Simulation summary

With r²SCAN, we obtain for tetragonal Sc4AsTe3 (No. 139) a plasma frequency of 3.91 eV, a rms Fermi velocity of 5.46 ×10⁵ m/s, a resistivity times mean free path of 18.1 ×10⁻¹⁶ Ω m², a lowest plasma frequency of 1.97 eV, a highest plasma frequency of 4.58 eV and a resistivity times mean free path along best axis of 13.4 ×10⁻¹⁶ Ω m². With r²SCAN, we obtain for trigonal Mg2ZnO3 (No. 164) a mean Bader charge (Mg) of 1.75 e, a mean Bader charge (Zn) of 1.32 e and a mean Bader charge (O) of -1.60 e. Calculations on RbPbCuF6 (Imma) with r²SCAN yield a sizes of spin moments (with spin-orbit coupling, Cu) of 1.16 μB. With r2SCAN+rVV10, we obtain for orthorhombic AuInTe2 (No. 60) a volume of 31.8 Å³/atom. Calculations on Ni2V8O15 (C2/c) with r2SCAN+U yield a mean Bader charge (Ni) of 1.32 e, a mean Bader charge (V) of 2.02 e and a mean Bader charge (O) of -1.25 e. With r²SCAN, we obtain for BaIrZn2In (P4/mmm) an energy of formation of -0.41 eV/atom. Calculations on monoclinic KFe2PdBr8 (No. 8) with r2SCAN+U+rVV10 yield a hole mass (at 3° from a) of 2.6 m_e, a hole mass (along b) of 2.9 m_e and a hole mass (at 3° from the normal to the ab plane) of 5.7 m_e. With r²SCAN, we obtain for orthorhombic Mn2Pt5Zn (No. 55) a mean Bader basin volume (Mn) of 9.8 Å³, a mean Bader basin volume (Pt) of 17.6 Å³ and a mean Bader basin volume (Zn) of 10.4 Å³.